DFT results

Task: estimate the rev-vdW-DF2 result for a freestanding sheet of VSnS2Se2 in #10 (2 ML) (remark: doubtful: the cells may differ in a second way, such as a distortion that only some of them made, so their differences needn't come from the stated change).
Answer: density of states within about 0.2 eV of the Fermi level 0.525 states/eV per atom, spin polarisation near the Fermi level 45.66 % and largest spin moment on one atom 0.813 μB

Task: estimate the r2SCAN result for a (10-10) thin film of Mg3Y2Au4 (~8 Å thick, indexed on the ordered crystal's axes).
Answer: density of states within about 0.2 eV of the Fermi level 0.483 states/eV per atom

Q: What does PBEsol give for the (010) surface of Ag2GeS3 in Imm2 (11.6 Å film)?
A: The density of states within about 0.2 eV of the Fermi level is 0.084 states/eV per atom.

Q: What does r2SCAN+rVV10 give for Rh8Co(110) surface in #139 (film thickness 11.3 Å) (remark: not the ground state)?
A: The density of states within about 0.2 eV of the Fermi level is 1.418 states/eV per atom, the spin polarisation near the Fermi level is 0.56 % and the largest spin moment on one atom is 2.289 μB.

Task: estimate the AM05 result for a (100) thin film of Zn2InAl2 (~10 Å thick, indexed on the ordered crystal's axes) (remark: doubtful).
Answer: density of states within about 0.2 eV of the Fermi level 0.404 states/eV per atom

Q: What does r2SCAN+rVV10 give for RuNi5(010) surface in #59 (film thickness 15.0 Å)?
A: The density of states within about 0.2 eV of the Fermi level is 0.922 states/eV per atom, the spin polarisation near the Fermi level is -52.02 % and the largest spin moment on one atom is 1.553 μB.

Task: estimate the vdW-DF-cx result for NiAgBi2(11-20) surface in #164 (film thickness 12.9 Å) (remark: doubtful).
Answer: density of states within about 0.2 eV of the Fermi level 0.461 states/eV per atom

Q: What does vdW-DF3-opt2 give for MgNb2Rh3 in P4/mmm?
A: The density of states within about 0.2 eV of the Fermi level is 0.881 states/eV per atom.

Q: What does HISS give for Ir5Rh4(100) surface in #139 (film thickness 4.0 Å)?
A: The density of states within about 0.2 eV of the Fermi level is 0.616 states/eV per atom.

Q: What does r2SCAN+rVV10 give for MgHf4Zn in #123?
A: The density of states within about 0.2 eV of the Fermi level is 0.649 states/eV per atom.

Q: What does WC give for the (110) surface of Ti2Ni3Si4 in Cmce (4.7 Å film)?
A: The density of states within about 0.2 eV of the Fermi level is 0.798 states/eV per atom.

Task: estimate the PBEsol result for ScTi2Ga4(101) surface in #139 (film thickness 8.3 Å).
Answer: density of states within about 0.2 eV of the Fermi level 0.910 states/eV per atom